According to PBE0-D3(BJ)//ωB97X-D3(BJ), the gas-phase reaction Ti(N(CH3)2)4 + cyclo[CH2SiH2CH2SiH2] → Ti(CH2SiH2CH2SiH2N(CH3)2)(N(CH3)2)3 (second reactant: a molecular model of a carbosilane ring of two Si; surface modeled: a low-k organosilicate) (remark: not checked against measurements; another of the model's groups binds in the highest saddle, which may lie too low) has an activation enthalpy at 298 K (from separated reactants, singlet path) of 60.5 kJ/mol.